Calculated properties

La2Pd3CuIn4 (P-4m2, No. 115) by PET-OMAD-S (machine-learned potential) (remark: without LO-TO splitting) => top zone-centre optical mode 205 1/cm
WMoAuAl5 (Pmm2, No. 25) by HSE06 (remark: without LO-TO splitting) => top zone-centre optical mode 409 1/cm
Co2Pd2Fe (I4mm, No. 107) by EAM (force field) (remark: without LO-TO splitting) => top zone-centre optical mode 285 1/cm
LiAgSi2 (P-6m2, No. 187) by PBEsol (remark: without LO-TO splitting) => top zone-centre optical mode 651 1/cm